First-principles data

According to harmonic transition-state theory on r2SCAN+rVV10//rev-vdW-DF2, the reaction Cu(dmap)* → Cu(CH3N(CH3)CH2C(CH3)O)* + H* on Al/Cu-terminated η2-CuAl(001) (axes b < c < a) (dmap: 1-dimethylamino-2-propoxide) (remark: the same calculation in rev-vdW-DF2 missed its lab check on barriers; the barrier may be too low, as DFT didn't follow the whole path) has a log10 of the rate constant of the forward reaction in s⁻¹ at 200 °C of -0.1, a log10 of the rate constant of the forward reaction in s⁻¹ at 300 °C of 2.2, a log10 of the rate constant of the forward reaction in s⁻¹ at 400 °C of 3.9 and a log10 of the site-normalized backward rate constant in s⁻¹ at unit coverages, 300 °C of 6.4.
At the harmonic transition-state theory on RPBE//rev-vdW-DF2 level, the elementary step CHC* → CH* + C* on the Al/Cu-terminated (101) surface of θ-CuAl2 (remark: the saddle has no imaginary mode on a rigid slab; the surface itself rearranges) shows a log10 of the rate constant of the forward reaction in s⁻¹ at 200 °C of 1.2, a log10 of the rate constant of the forward reaction in s⁻¹ at 300 °C of 3.3 and a log10 of the rate constant of the forward reaction in s⁻¹ at 400 °C of 4.8.
According to harmonic transition-state theory on RPBE//rev-vdW-DF2, the reaction Al(CH3)F2* → Al(CH3)F* + F* on Rh(100) has a log10 of the rate constant of the forward reaction in s⁻¹ at 200 °C of 3.4, a log10 of the rate constant of the forward reaction in s⁻¹ at 300 °C of 5.1, a log10 of the rate constant of the forward reaction in s⁻¹ at 400 °C of 6.2, a log10 of the site-normalized backward rate constant in s⁻¹ at unit coverages, 300 °C of 12.1 and a log₁₀ of the surface reaction probability per collision from the gas phase at 300 °C of -7.7.
At the harmonic transition-state theory on rev-vdW-DF2 level, the reaction Ni(tmeda)* → Ni* + tmeda* on Al-terminated Ni2Al3(10-11) (tmeda: tetramethylethylenediamine) (remark: this method missed its lab check on barriers; the surface itself rearranges) shows a log10 of the rate constant of the forward reaction in s⁻¹ at 200 °C of -1.3, a log10 of the rate constant of the forward reaction in s⁻¹ at 300 °C of 1.1, a log10 of the rate constant of the forward reaction in s⁻¹ at 400 °C of 2.8 and a log10 of the site-normalized backward rate constant in s⁻¹ at unit coverages, 300 °C of 3.7.
At the harmonic transition-state theory on r2SCAN+rVV10//rev-vdW-DF2 level, the loss of one H atom from adsorbed CH3OH to the Hf/N-terminated HfN(100) surface, leaving CH2OH* and H* (remark: the same calculation in rev-vdW-DF2 missed its lab check on barriers) shows a log10 of the rate constant of the forward reaction in s⁻¹ at 200 °C of -1.7, a log10 of the rate constant of the forward reaction in s⁻¹ at 300 °C of 0.7, a log10 of the rate constant of the forward reaction in s⁻¹ at 400 °C of 2.4, a log10 of the site-normalized backward rate constant in s⁻¹ at unit coverages, 300 °C of -4.9 and a log₁₀ of the surface reaction probability per collision from the gas phase at 300 °C of -6.8.
At the harmonic transition-state theory on RPBE//rev-vdW-DF2 level, the reaction AlH2(Me-amd)* → AlH(Me-amd)* + H* on Al/Ru-terminated RuAl(110) (Me-amd: N,N'-dimethylacetamidinate) shows a log10 of the rate constant of the forward reaction in s⁻¹ at 200 °C of 11.4, a log10 of the rate constant of the forward reaction in s⁻¹ at 300 °C of 11.8, a log10 of the rate constant of the forward reaction in s⁻¹ at 400 °C of 12.0 and a log₁₀ of the surface reaction probability per collision from the gas phase at 300 °C of 0.0.
According to harmonic transition-state theory on optB88-vdW//rev-vdW-DF2, CoH(PF3)4* dissociation into CoH(PF3)3* and PF3* on the Co/Si-terminated CoSi2(110) surface (remark: the same calculation in rev-vdW-DF2 missed its lab check on barriers) has a log10 of the rate constant of the forward reaction in s⁻¹ at 200 °C of -0.1, a log10 of the rate constant of the forward reaction in s⁻¹ at 300 °C of 2.4, a log10 of the rate constant of the forward reaction in s⁻¹ at 400 °C of 4.1, a log10 of the site-normalized backward rate constant in s⁻¹ at unit coverages, 300 °C of -15.8 and a log₁₀ of the surface reaction probability per collision from the gas phase at 300 °C of -9.1.
According to harmonic transition-state theory on rev-vdW-DF2, the reaction CH2CCH* + O* → CHCCH* + OH* on Ir(100) (remark: this method missed its lab check on barriers) has a log10 k_fwd (s⁻¹ per site, unit coverages) at 200 °C of 4.0, a log10 k_fwd (s⁻¹ per site, unit coverages) at 300 °C of 5.6, a log10 k_fwd (s⁻¹ per site, unit coverages) at 400 °C of 6.7 and a log10 of the site-normalized backward rate constant in s⁻¹ at unit coverages, 300 °C of 7.7.
According to harmonic transition-state theory on RPBE//rev-vdW-DF2, the surface reaction (CH3)2NNH2_ads → N(CH3)2_ads + NH2_ads on Ru(0001) with an O precoverage of 9.8 × 10¹⁴ atoms/cm² (1.02 nm² cell) (remark: may be too fast, as any rise to the separated fragments isn't counted) has a log10 of the rate constant of the forward reaction in s⁻¹ at 200 °C of 6.8, a log10 of the rate constant of the forward reaction in s⁻¹ at 300 °C of 8.0 and a log10 of the rate constant of the forward reaction in s⁻¹ at 400 °C of 8.9.
According to harmonic transition-state theory on optB88-vdW//rev-vdW-DF2, the reaction Hf(MeCp)(CH3)* → Hf(CH3)* + (MeCp)* on Si-terminated HfSi(210) (axes b < c < a) (remark: the same calculation in rev-vdW-DF2 missed its lab check on barriers) has a log10 of the rate constant of the forward reaction in s⁻¹ at 200 °C of -9.4, a log10 of the rate constant of the forward reaction in s⁻¹ at 300 °C of -5.5, a log10 of the rate constant of the forward reaction in s⁻¹ at 400 °C of -2.8 and a log10 of the site-normalized backward rate constant in s⁻¹ at unit coverages, 300 °C of 6.7.
At the harmonic transition-state theory on optB88-vdW//rev-vdW-DF2 level, the reaction Sc(MeCp)3* → Sc(cyclo[C(CH2)CHCHCHCH])(MeCp)2* + H* on Al/Sc-terminated Al3Sc(111) precovered with 6.9 CH3 per nm² (2.03 nm² cell) (remark: the same calculation in rev-vdW-DF2 missed its lab check on clean surfaces' barriers; the surface itself rearranges; the layer rearranges into a higher form than its reference, and a lower one may exist; may be too fast, as any rise to the separated fragments isn't counted) shows a log10 of the rate constant of the forward reaction in s⁻¹ at 200 °C of -0.9, a log10 of the rate constant of the forward reaction in s⁻¹ at 300 °C of 1.3, a log10 of the rate constant of the forward reaction in s⁻¹ at 400 °C of 2.9 and a log10 of the reactive sticking probability at 300 °C, assuming no blocking by the layer of -10.9.
At the harmonic transition-state theory on RPBE//rev-vdW-DF2 level, the reaction HCHO* → CH2* + O* on Mo(110) precovered with 6.2 I per nm² (1.12 nm² cell) shows a log10 of the rate constant of the forward reaction in s⁻¹ at 200 °C of 9.5, a log10 of the rate constant of the forward reaction in s⁻¹ at 300 °C of 10.2, a log10 of the rate constant of the forward reaction in s⁻¹ at 400 °C of 10.7 and a log10 of the site-normalized backward rate constant in s⁻¹ at unit coverages, 300 °C of -6.2.